DD-RSH-CAM with spin-orbit coupling run on Al1 O2 Tl1 in P2₁3, cubic finished: theoretical band gap = 4.2 eV